DFT results

tetragonal BaPdAgSn2 (P4/nmm, #129) | DFT (r2SCAN) | mean Bader basin volume (Ba) 26.9 Å³ | mean Bader basin volume (Pd) 24.6 Å³ | mean Bader basin volume (Ag) 23.8 Å³ | mean Bader basin volume (Sn) 26.1 Å³
orthorhombic LiNpTiS4 (Imma, #74) | DFT (r2SCAN) | mean Bader basin volume (Li) 4.1 Å³ | mean Bader basin volume (Np) 19.8 Å³ | mean Bader basin volume (Ti) 9.3 Å³ | mean Bader basin volume (S) 30.4 Å³
Tb2NiAs2 (P63/mmc) | DFT (r2SCAN) | mean Bader basin volume (Tb) 16.9 Å³ | mean Bader basin volume (Ni) 15.2 Å³ | mean Bader basin volume (As) 27.3 Å³
triclinic C18H38Cl4CrO4Zn2 (P-1, #2) | r2SCAN+rVV10 | mean Bader basin volume (Cr) 10.9 Å³ | mean Bader basin volume (Zn) 13.9 Å³ | mean Bader basin volume (H) 6.7 Å³ | mean Bader basin volume (C) 8.9 Å³ | mean Bader basin volume (O) 11.5 Å³ | mean Bader basin volume (Cl) 29.2 Å³
Ca4Ag2Ga (R-3m) | DFT (r2SCAN) | mean Bader basin volume (Ca) 17.0 Å³ | mean Bader basin volume (Ag) 46.4 Å³ | mean Bader basin volume (Ga) 35.5 Å³
monoclinic CaNiNpO6 (C2/c, #15) | r2SCAN+U | mean Bader basin volume (Ca) 12.2 Å³ | mean Bader basin volume (Ni) 7.7 Å³ | mean Bader basin volume (Np) 13.2 Å³ | mean Bader basin volume (O) 14.2 Å³
orthorhombic Na2PH (Cmcm, #63) | DFT (r2SCAN) | mean Bader basin volume (Na) 10.6 Å³ | mean Bader basin volume (P) 47.4 Å³ | mean Bader basin volume (H) 11.6 Å³
Rb2TiSe3 (P-1) | r2SCAN+rVV10 | mean Bader basin volume (Rb) 29.7 Å³ | mean Bader basin volume (Ti) 11.2 Å³ | mean Bader basin volume (Se) 44.6 Å³
orthorhombic ytterbium(II) bromide (YbBr2) (Pbcn, #60) | r2SCAN+rVV10 | mean Bader basin volume (Yb) 17.1 Å³ | mean Bader basin volume (Br) 38.8 Å³
Tl2Po3 (C2/c) | r2SCAN+rVV10 | mean Bader basin volume (Tl) 31.6 Å³ | mean Bader basin volume (Po) 38.6 Å³
cubic HfCoNiGa (F-43m, #216) | DFT (r2SCAN) | mean Bader basin volume (Hf) 12.8 Å³ | mean Bader basin volume (Co) 13.9 Å³ | mean Bader basin volume (Ni) 14.3 Å³ | mean Bader basin volume (Ga) 14.2 Å³
Cs3CrSe4 (Aem2) | r2SCAN+rVV10 | mean Bader basin volume (Cs) 39.2 Å³ | mean Bader basin volume (Cr) 11.6 Å³ | mean Bader basin volume (Se) 42.1 Å³
rhombohedral BiNbSe2 (R-3m, #166) | DFT (r2SCAN) | mean Bader basin volume (Bi) 32.5 Å³ | mean Bader basin volume (Nb) 13.9 Å³ | mean Bader basin volume (Se) 26.1 Å³
monoclinic Zn(H2PO4)2·2H2O (P2_1/c, #14) | r2SCAN+rVV10 | mean Bader basin volume (Zn) 8.8 Å³ | mean Bader basin volume (H) 1.4 Å³ | mean Bader basin volume (P) 2.8 Å³ | mean Bader basin volume (O) 15.7 Å³
Ba2RhAgGa (P4/nmm) | DFT (r2SCAN) | mean Bader basin volume (Ba) 33.3 Å³ | mean Bader basin volume (Rh) 22.4 Å³ | mean Bader basin volume (Ag) 45.0 Å³ | mean Bader basin volume (Ga) 28.2 Å³
orthorhombic Mg2RhIrO8 (Cmmm, #65) | DFT (r2SCAN) | mean Bader basin volume (Mg) 4.6 Å³ | mean Bader basin volume (Rh) 10.3 Å³ | mean Bader basin volume (Ir) 10.4 Å³ | mean Bader basin volume (O) 12.4 Å³
orthorhombic Ti4BN2 (Cmcm, #63) | DFT (r2SCAN) | mean Bader basin volume (Ti) 9.5 Å³ | mean Bader basin volume (B) 16.0 Å³ | mean Bader basin volume (N) 11.3 Å³
Li4UO5 (I4/m) | DFT (r2SCAN) | mean Bader basin volume (Li) 3.0 Å³ | mean Bader basin volume (U) 13.9 Å³ | mean Bader basin volume (O) 14.7 Å³
L12 NpGa3 | DFT (r2SCAN) | mean Bader basin volume (Np) 20.9 Å³ | mean Bader basin volume (Ga) 18.8 Å³
orthorhombic CrCo6Ga5 (Cmmm, #65) | DFT (r2SCAN) | mean Bader basin volume (Cr) 10.0 Å³ | mean Bader basin volume (Co) 12.0 Å³ | mean Bader basin volume (Ga) 11.5 Å³
orthorhombic Sc2ZrNiCu2Ga3 (Amm2, #38) | DFT (r2SCAN) | mean Bader basin volume (Sc) 11.0 Å³ | mean Bader basin volume (Zr) 14.6 Å³ | mean Bader basin volume (Ni) 15.5 Å³ | mean Bader basin volume (Cu) 18.8 Å³ | mean Bader basin volume (Ga) 17.8 Å³
orthorhombic Cr5Al (Cmmm, #65) | DFT (r2SCAN) | mean Bader basin volume (Cr) 13.6 Å³ | mean Bader basin volume (Al) 11.6 Å³
monoclinic La2HgO4 (C2/m, #12) | DFT (r2SCAN) | mean Bader basin volume (La) 18.8 Å³ | mean Bader basin volume (Hg) 25.8 Å³ | mean Bader basin volume (O) 15.1 Å³
monoclinic Mg2PdGa6 (C2/m, #12) | DFT (r2SCAN) | mean Bader basin volume (Mg) 7.1 Å³ | mean Bader basin volume (Pd) 24.7 Å³ | mean Bader basin volume (Ga) 19.8 Å³